Simulation summary

Crystal, System, Functional, Remark, Result
polar orthorhombic ZrO2 (space group 29) with cation-site B at 6.25% and compensating O vacancies on 1.56% of the O sublattice, "stress-free, one quasi-random Zr30B2O63 cell, single domain, axis 1 the long one and 3 along the polarization as counted from fluorite", r²SCAN, not checked against measurements, piezoelectric constant e33 -0.54 C/m²; piezoelectric constant e31 -1.24 C/m²; piezoelectric constant e32 -1.36 C/m²; piezoelectric constant e15 -0.21 C/m²; piezoelectric constant e24 0.64 C/m²
Ga-doped wurtzite Al0.75Sc0.25N with Ga on 16.7% of cation sites, "(0001) film at +2% biaxial strain, one quasi-random Al28Sc12Ga8N48 cell, single domain", r2SCAN+rVV10, not checked against measurements, "piezoelectric constant e33 2.60 C/m²; piezoelectric constant e31 -0.59 C/m²; piezoelectric constant e15 -0.15 C/m²; piezoelectric constant e31,f of a clamped film -2.06 C/m²"
wurtzite-type AlN with zinc substituted on 16.7% and titanium on 16.7% of the cation sites, "(0001) film at -3% biaxial strain, one quasi-random Al32Zn8Ti8N48 cell, single domain", r²SCAN, not checked against measurements, "piezoelectric constant e33 0.82 C/m²; piezoelectric constant e31 -0.69 C/m²; piezoelectric constant e15 -0.42 C/m²; piezoelectric constant e31,f of a clamped film -0.97 C/m²"
polar orthorhombic (Pca21) Hf0.5Zr0.5O2 with Cr on 18.8% of the cation sites and compensating vacancies on 4.69% of the O sites, "stress-free, one quasi-random Hf13Zr13Cr6O61 cell, single domain, axis 1 the long one and 3 along the polarization as counted from fluorite", HSE, not checked against measurements, piezoelectric constant e33 -2.05 C/m²; piezoelectric constant e31 -1.53 C/m²; piezoelectric constant e32 -0.94 C/m²; piezoelectric constant e15 -0.22 C/m²; piezoelectric constant e24 0.33 C/m²
wurtzite-type AlN with lithium substituted on 12.5% and hafnium on 25% of the cation sites, "stress-free, one quasi-random Al30Hf12Li6N48 cell, single domain", HSE, not checked against measurements, "piezoelectric constant e33 3.29 C/m²; piezoelectric constant e31 -0.72 C/m²; piezoelectric constant e15 -0.17 C/m²; piezoelectric constant e31,f of a clamped film -3.25 C/m²"
polar orthorhombic Hf0.5Zr0.5O2 (space group 29) with cation-site Al at 6.25% and compensating O vacancies on 1.56% of the O sublattice, "(001) film at -2% biaxial strain, one quasi-random Hf15Zr15Al2O63 cell, single domain, axis 1 the long one and 3 along the polarization as counted from fluorite", r²SCAN, not checked against measurements, piezoelectric constant e33 -0.67 C/m²; piezoelectric constant e31 -1.19 C/m²; piezoelectric constant e32 -1.57 C/m²; piezoelectric constant e15 -0.20 C/m²; piezoelectric constant e24 0.99 C/m²
Gd-doped wurtzite GaN with Gd on 4.17% of cation sites, "stress-free, one quasi-random Ga46Gd2N48 cell, single domain", GGA-PBEsol, not checked against measurements, "piezoelectric constant e33 0.84 C/m²; piezoelectric constant e31 -0.44 C/m²; piezoelectric constant e15 -0.31 C/m²; piezoelectric constant e31,f of a clamped film -0.68 C/m²"
"ZnO (wurtzite), Hf content 2.08% of cation sites, compensating cation vacancies 2.08% of cation sites", "stress-free, one quasi-random Zn46HfO48 cell, single domain", HSE, not checked against measurements, "piezoelectric constant e33 1.33 C/m²; piezoelectric constant e31 -0.48 C/m²; piezoelectric constant e15 -0.40 C/m²; piezoelectric constant e31,f of a clamped film -1.15 C/m²"
Mg/Zr co-substituted wurtzite-type AlN with cation fractions x_Mg = 12.5% and x_Zr = 12.5% and the dopants segregated into completely filled [0001] columns, "stress-free, Al36Mg6Zr6N48 cell, single domain", r²SCAN, not checked against measurements, "piezoelectric constant e33 1.93 C/m²; piezoelectric constant e31 -0.69 C/m²; piezoelectric constant e15 -0.28 C/m²; piezoelectric constant e31,f of a clamped film -1.44 C/m²"
wurtzite-type AlN with calcium substituted on 25% and titanium on 25% of the cation sites, "stress-free, one quasi-random Al24Ca12Ti12N48 cell, single domain", r2SCAN+rVV10, not checked against measurements, "piezoelectric constant e33 1.81 C/m²; piezoelectric constant e31 -0.54 C/m²; piezoelectric constant e15 -0.28 C/m²; piezoelectric constant e31,f of a clamped film -1.61 C/m²"
polar orthorhombic (space group No. 29) HfO2 co-substituted with Al (6.25% of cation sites) and Ce (3.12% of cation sites) plus compensating O-site vacancies (1.56% of O sites), "stress-free, one quasi-random Hf29Al2CeO63 cell, single domain, axis 1 the long one and 3 along the polarization as counted from fluorite", GGA-PBEsol, not checked against measurements, piezoelectric constant e33 -1.55 C/m²; piezoelectric constant e31 -1.36 C/m²; piezoelectric constant e32 -1.42 C/m²; piezoelectric constant e15 -0.12 C/m²; piezoelectric constant e24 0.77 C/m²
Be-doped wurtzite ZnO with Be on 25% of cation sites, "(0001) film at 0% biaxial strain, one quasi-random Zn36Be12O48 cell, single domain", r2SCAN+rVV10, not checked against measurements, "piezoelectric constant e33 1.13 C/m²; piezoelectric constant e31 -0.60 C/m²; piezoelectric constant e15 -0.44 C/m²; piezoelectric constant e31,f of a clamped film -1.12 C/m²"